DFT results

solid In2(C4H10N2O2)(iPr)4 (C4H10N2O2 has SMILES CN([O-])CCN(C)[O-]) (hypothetical molecular crystal isostructural with its gallium counterpart, space group P-1, 2 formula units per primitive cell) was studied in r²SCAN-D4//rev-vdW-DF2 (remark: the same calculation in rev-vdW-DF2 missed its lab check on differences between like compounds; the real compound may be bridged, and far less volatile), where its static sublimation energy (no vibrations) equals 121.2 kJ/mol, its sublimation enthalpy at 298 K (estimated as the static energy minus 2RT) equals 116.3 kJ/mol and its D4 dispersion part of the static sublimation energy equals 78.6 kJ/mol.

Within LAK on r²SCAN geometries, an O atom (bonded to 1 In, 1 Ga and 2 Zn; 2.86 Å from the defect) at an O vacancy holding one H (charge -1; as H on metal; the missing O was bonded to 1 In, 1 Ga and 1 Zn; nearest metals Ga at 1.8 Å, Zn at 2.0 Å, In at 2.5 Å, Zn at 3.0 Å and Zn at 3.3 Å) in amorphous oxide with a metal composition of In:Ga:Zn = 2:1:2 (remark: such values missed their lab check; a learned potential made the glass; it may ionize in a larger cell; metals trap two of the electrons, and in HSE06 such forms are almost never as stable as charge +1; includes a lasting rearrangement of the glass) is found to have a quadrupole coupling C_Q of ¹⁷O of -2.78 MHz.

Within rev-vdW-DF2, Ta_Ru in RuSi(110) (CsCl type, Ru/Si termination, depth 4.2 Å) is found to have a height of Ta above the clean surface's top atoms of -4.09 Å, a displacement of Ta from the lattice site of 0.16 Å, a distance from Ta to the nearest Si of 2.61 Å, a distance from Ta to the nearest Ru of 2.87 Å, a Bader charge of Ta of 0.86 e and a largest displacement of a host atom of 0.16 Å.

Within B3LYP-D4/C-PCM with no outer waters, the aqueous species Co(C5H7O2)(H2O)4⁺ (octahedral, quartet, ligand bound by 2 carbonyl O; ligand, in any protonation state: acetylacetonate) is found to have a bond length from Co to the ligand's carbonyl O of 2.020 Å, a shortest bond length from Co to water of 2.151 Å and a longest bond length from Co to water of 2.185 Å.

Within optB88-vdW//rev-vdW-DF2, SiH3N(C(CH3)(NCH3))(CH3) adsorbed on Si-terminated MnP-type RhSi(011) (axes b < a < c) (remark: the same calculation in rev-vdW-DF2 missed its lab check on binding energies; some starts fell apart, so it may be short-lived) is found to have a harmonic free energy of adsorption at 10 Pa (200 °C) of -0.25 eV, a harmonic free energy of adsorption at 10 Pa (300 °C) of 0.05 eV and a harmonic free energy of adsorption at 10 Pa (400 °C) of 0.35 eV.

the gas-phase formation of SiHCl2N(CH3)2 and SiH4 from SiH2Cl2 and SiH3N(CH3)2 via ligand exchange was studied in ωB97M-V//ωB97X-D3(BJ), where its Eckart tunneling factor at the highest transition state (100 °C) equals 1.1, its Eckart tunneling factor at the highest transition state (200 °C) equals 1, its Eckart tunneling factor at the highest transition state (300 °C) equals 1 and its Eckart tunneling factor at the highest transition state (400 °C) equals 1.

Within PBEsol ΔSCF on r²SCAN+rVV10 geometries, a Cl atom (in Cl3Hf; bonded to Hf; one of 3 alike) of the adsorbed product of the step HfCl4 → HfCl3* + Cl* on clean Cu(111) (1.14 nm⁻² coverage) (remark: not checked against measurements; the product may have lower forms) is found to have a core-level Cl 2p3/2 binding-energy shift (relative to Cl bonded to Hf in gaseous HfCl4, after adding the adsorbate-free surface's work function) of -2.33 eV.

wurtzite ZnO (stress-free) was studied in DFT (PBEsol) (remark: not checked against measurements), where its longitudinal sound speed along c at open circuit equals 6.37 km/s.

The reaction NH2(surface) + HCl(g) → Cl(surface) + NH3(g) on rearranged form of α-cristobalite SiO2(101) with NH2, after replacing 4.9 NH2 per nm² by Cl (cell area 1.63 nm²) was studied in rev-vdW-DF2//r²SCAN+rVV10 (remark: not checked against measurements; the surface is metastable, as it has a lower form), where its mean reaction energy (from zero up to this coverage) equals -0.25 eV and its mean reaction energy (from 3.7 per nm² up to this coverage) equals -0.23 eV.

gaseous BCpMe2 was studied in PBE0-D3(BJ), where its shortest B-C distance (centre to ligand) equals 1.562 Å, its longest B-C distance (centre to ligand) equals 3.247 Å, its intrinsic atomic orbital charge on the central B equals 0.38 e and its Bader charge on the central B equals 1.96 e.

an C guest atom in an interstitial hole of the asymmetric 22° (10 -9 -1 7)/(5 -11 6 7) grain boundary of A3 (hcp) Ru (site 42 of 101, sorted from most to least stable with an ML potential, 0.84 solute atoms nm⁻²) was studied in LAK + Landauer transport (remark: the same calculation in r2SCAN missed its lab check on pure metals' clean boundaries; the solute changed the boundary's structure; may not be converged), where its specific resistance added to the clean boundary's equals 0.036 fΩ m², its specific resistance equals 0.700 fΩ m², its mean electron reflection probability (incident from the (10 -9 -1 7) grain) equals 52.1 %, its mean electron reflection probability (incident from the (5 -11 6 7) grain) equals 53.3 % and its Landauer conductance per area equals 0.7532 ×10¹⁵ S/m².

the splitting of surface-bound CH3NCH into surface-bound CH3NC and one hydrogen adatom on the (001) face of beta-Mo2N terminated by molybdenum and nitrogen was studied in r²SCAN+rVV10//rev-vdW-DF2 (remark: not checked against measurements), where its reaction energy (each species adsorbed separately) equals 0.07 eV.

Within DFT (PBEsol), polar orthorhombic ZrO2 (space group 29) with cation-site Co at 3.12% and compensating O vacancies on 1.56% of the O sublattice (fully relaxed at zero stress, one Zr31CoO63 special quasirandom structure, uniform switching path that exchanges the polar and spacer layers) (remark: not checked against measurements) is found to have a switching barrier of 40.9 meV per formula unit, an energy of the reversed state relative to the start, with the dopants left in place of 20.8 meV per formula unit and a spontaneous polarization (half the charge switched along c) of 50.6 μC/cm².

Ru_2/β-Si3N4(10-10) with surface NH2 and NH densities of 4.5 and 4.5 nm⁻², respectively (adsorption only, no surface reaction) was studied in HSE06+D3(BJ)//r²SCAN+rVV10 (remark: the same calculation in r2SCAN+rVV10 missed its lab check; may include a change of the surface itself; a lower flat form between the capping groups may have been missed), where its energy of the heaped or upright form less the flat-lying form equals -0.10 eV.

gaseous HfMeCl3 (name: trichloro(methyl)hafnium) was studied in binary-encounter-Bethe (BEB) theory on Hartree-Fock orbitals with an ωB97M-V threshold (remark: not checked against measurements; Hartree-Fock's electronic state may differ from DFT's), where its electron-impact ionization rate coefficient (Maxwellian electrons, kT = 2 eV) equals 2e-16 m³/s, its electron-impact ionization rate coefficient (Maxwellian electrons, kT = 3 eV) equals 2.2e-15 m³/s, its electron-impact ionization rate coefficient (Maxwellian electrons, kT = 5 eV) equals 1.8e-14 m³/s and its electron-impact ionization rate coefficient (Maxwellian electrons, kT = 10 eV) equals 1e-13 m³/s.

Within r²SCAN+rVV10, an O atom (in O3Ru; bonded to Ru) of the adsorbed product of the step RuO4 → RuO3* + O* on clean Pt(111) (0.94 nm⁻² coverage) (remark: the program warned about the relaxation's electronic state; the product may have lower forms) is found to have a bond length O-Ru of 1.67 Å and a height above the adsorbate-free surface's top heavy atom of 3.4 Å.

The (Zn_Ga–H_i) defect complex in ZnGaInO4 (P2/m) (Ga and Zn ordered in rows, charge +1, spin 1/2, about C1 symmetry, nucleus: Zn with 4 O at 1.93 to 1.99 Å, 2.48 Å from the atom with the most spin) was studied in HSE06 hybrid DFT (remark: the isotropic part lacks core polarization), where its isotropic ⁶⁷Zn hyperfine coupling a equals -22.4 MHz and its axial ⁶⁷Zn hyperfine coupling b (A∥ = a + 2b) equals 2.73 MHz.

The reaction CH3* + H* → CH4(g) (recombinative desorption) at the two atoms of one dimer (Ge-CH3 and Ge-H) on (001)-oriented Si with an otherwise Cl-saturated 2×1 surface reconstruction (simulation cell of area 2.36 nm²) was studied in transition-state theory on RPBE//r²SCAN+rVV10 (remark: r2SCAN+rVV10 missed its lab check on barriers), where its log10 of the rate constant of crossing the barrier in s⁻¹ (400 °C) equals -2.6, its log10 of the rate constant of crossing the barrier in s⁻¹ (600 °C) equals 1.2, its log10 of the rate constant of crossing the barrier in s⁻¹ (800 °C) equals 3.5 and its log10 of the rate constant of crossing the barrier in s⁻¹ (1000 °C) equals 5.2.

Ta_Si in Ta2Si (I4/mcm) was studied in PBEsol + dilute-defect thermodynamics (remark: not checked against measurements), where its effective (Arrhenius) formation energy at 300 °C (stoichiometric crystal) equals 3.30 eV, its effective (Arrhenius) formation energy at 300 °C (0.2 at.% excess Si) equals 5.80 eV and its effective (Arrhenius) formation energy at 300 °C (0.2 at.% excess Ta) equals 0.00 eV.

Within r2SCAN meta-GGA, interstitial As in 3C-SiC (F-43m) (remark: the guest may have taken a host atom's site) is found to have a Bader charge of the As atom (defect charge +5) of 1.48 e, a Bader charge of the As atom (defect charge +2) of -2.00 e and a Bader charge of the As atom (defect charge +1) of -1.97 e.

the gas-phase reaction InMe2(OiPr) → InHMe2 + Me2CO was studied in transition-state theory on ωB97M-V//PBE0-D3(BJ) (remark: not checked against measurements), where its log10 of the high-pressure rate constant in s⁻¹ (200 °C) equals 1.7, its log10 of the high-pressure rate constant in s⁻¹ (300 °C) equals 3.7 and its log10 of the high-pressure rate constant in s⁻¹ (400 °C) equals 5.1.

A freestanding [111]-oriented nanowire, 0.42 nm in diameter, of AlMo3 (Pm-3n) (modeled as a periodic Al2Mo6 cell of 8 atoms) was studied in RPBE on rescaled r²SCAN geometries (remark: partly reconstructed from the ideal cut; functionals differ widely on its moments; its moments gain little, and may vanish with more k-points), where its largest atomic magnetic moment equals 0.26 μB, its lowest atomic magnetic moment (negative if opposed to the largest) equals -0.15 μB and its net sum of the atomic magnetic moments (per 8-atom cell) equals 0.03 μB.

Within DFT (PBEsol), an adsorbed Cu monomer on compressively strained Rh(111) (1.5%, biaxial) (remark: the same calculation in r2SCAN+rVV10 missed its lab check on metal adatoms) is found to have an adsorption energy from the free atom (negative if bound) of -3.400 eV.

the gas-phase dissociation TiCp2Cl⁻ → TiCpCl + Cp⁻ was studied in ωB97M-V//ωB97X-D3(BJ) (remark: not checked against measurements), where its dissociation energy at 0 K equals 2.62 eV.

Within scalar-relativistic r²SCAN, an isolated pair of neutral Nb and Ag atoms (lowest electronic state found, head-on collision, by centre-of-mass energy) (remark: not checked against measurements) is found to have a distance of closest approach (at 1000 eV) of 0.689 Å and a distance of closest approach (at 3000 eV) of 0.4877 Å.

Within r²SCAN+rVV10, a C atom (bonded to 2 H, N and C) of intact adsorbed HNEtMe on clean NiAl(110) (1.08 nm⁻² coverage) is found to have a shortest bond length C-H of 1.09 Å, a longest bond length C-H of 1.10 Å, a bond length C-N of 1.48 Å, a bond length C-C of 1.52 Å and a height above the adsorbate-free surface's top heavy atom of 3.0 Å.

Within r²SCAN+rVV10, the band of the Si-H stretch of SiH bonded to three Si (2 modes per cell) at the reacting site before the step Cl* + H* → HCl(g) (at two bonded surface atoms (Si-Cl and Ge-H)) on H/Si(110) (H-capped everywhere but the reacting site) (simulation cell of 1.3 nm²) is found to have a harmonic wavenumber (intensity-weighted mean) of 2178 cm-1, an anharmonic wavenumber (Morse estimate) of 2099 cm-1 and a harmonic wavenumber with D in place of H of 1566 cm-1.

The reaction AlMe3 → AlMe2* + Me* (dissociative adsorption) on bare Mo(110) (1.12 nm² cell) was studied in rev-vdW-DF2//r²SCAN+rVV10 (remark: not checked against measurements), where its adsorption energy before reaction (negative if bound) equals -1.85 eV and its reaction energy (from the separated reactants to the product) equals -2.39 eV.

Within ωB97M-V//ωB97X-D3(BJ), the gas-phase dissociative electron attachment e⁻ + RuCpCl(CO)2 → RuCp(CO)2 + Cl⁻ (remark: not checked against measurements) is found to have a thermochemical threshold energy at 0 K of -0.21 eV.

the gas-phase reaction HfI4 + Si(OCH3)(OSiH3)3 → Hf(OSi(OSiH3)3)I3 + CH3I (second reactant: a molecular model of a methoxy group; surface modeled: silica) was studied in ωB97M-V//ωB97X-D3(BJ) (remark: not checked against measurements), where its reaction enthalpy at 298 K equals -81.4 kJ/mol, its Gibbs energy of reaction at 100 °C and 1 bar equals -70.5 kJ/mol, its Gibbs energy of reaction at 200 °C and 1 bar equals -68.2 kJ/mol, its Gibbs energy of reaction at 300 °C and 1 bar equals -66.1 kJ/mol and its Gibbs energy of reaction at 400 °C and 1 bar equals -64.1 kJ/mol.

Within r²SCAN on rescaled PBEsol geometries, a freestanding [10-10]-oriented nanowire, 0.93 nm in diameter, of Co (P6_3/mmc) (28-atom repeat unit) is found to have a largest atomic magnetic moment of 2.04 μB, a lowest atomic magnetic moment (negative if opposed to the largest) of 1.82 μB and a net sum of the atomic magnetic moments (per 28-atom cell) of 53.28 μB.

Within DFT (PBEsol), antipolar orthorhombic (Pbca) HfO2 with Sc on 12.5% of the cation sites and F on 6.25% of the anion sites (stress-free, one quasi-random Hf28Sc4O60F4 cell) (remark: not checked against measurements) is found to have an energy relative to the polar Pca21 phase of -12.9 meV per formula unit.